Computed values

Q: What does DFT (r2SCAN) give for Cs₂AgF₄ in Cmce?
A: The mean Bader charge (Cs) is 0.92 e, the mean Bader charge (Ag) is 1.21 e and the mean Bader charge (F) is -0.76 e.

Q: What does r2SCAN+U give for Cu₂NiSiO₅ in C2/m?
A: The mean Bader charge (Cu) is 1.20 e, the mean Bader charge (Ni) is 1.36 e, the mean Bader charge (Si) is 3.30 e and the mean Bader charge (O) is -1.41 e.